Simulation summary

r²SCAN predicts that Al2SiO5 (Pnnm) has a band gap's slope at 300 K (by vibrations at a fixed lattice) of -0.69 meV/K, a band gap's zero point shift (by vibrations at a fixed lattice) of -811 meV and a band gap's shift at 300 K (by vibrations at a fixed lattice) of -897 meV.

r²SCAN predicts that scheelite-type BaWO4 (I41/a) has a band gap's slope at 300 K (by thermal expansion) of 0.00 meV/K, a band gap's zero point shift (by thermal expansion) of 0.00 meV and a band gap's shift at 300 K (by thermal expansion) of 1 meV.

r²SCAN predicts that Zn7MgSe8 (F-43m) has a band gap's slope at 300 K (by vibrations at a fixed lattice) of -0.34 meV/K, a band gap's zero point shift (by vibrations at a fixed lattice) of -70 meV and a band gap's shift at 300 K (by vibrations at a fixed lattice) of -146 meV.

r²SCAN predicts that kesterite ZnAg2SiSe4 has a band gap's slope at 300 K (by thermal expansion) of -0.05 meV/K, a band gap's zero point shift (by thermal expansion) of -13 meV and a band gap's shift at 300 K (by thermal expansion) of -21 meV.

r²SCAN predicts that Sb2AsS2 (C2/m) has a band gap's slope at 300 K (by vibrations at a fixed lattice) of -0.33 meV/K, a band gap's zero point shift (by vibrations at a fixed lattice) of -54 meV and a band gap's shift at 300 K (by vibrations at a fixed lattice) of -127 meV.

r²SCAN predicts that wurtzite gallium monophosphide (P63mc) has a band gap's slope at 300 K (by thermal expansion) of -0.03 meV/K, a band gap's zero point shift (by thermal expansion) of -14 meV and a band gap's shift at 300 K (by thermal expansion) of -18 meV.

r²SCAN gives Na3InP2O8 (C2/m) a band gap's slope at 300 K of -1.45 meV/K, a band gap's zero point shift of -686 meV, a band gap's shift at 300 K of -951 meV, a band gap's change from 0 to 300 K of -265 meV and a mean electronic permittivity of 2.60.

r²SCAN gives 2H-molybdenum(IV) selenide a band gap's slope at 300 K (by vibrations at a fixed lattice) of -0.17 meV/K, a band gap's zero point shift (by vibrations at a fixed lattice) of -30 meV and a band gap's shift at 300 K (by vibrations at a fixed lattice) of -63 meV.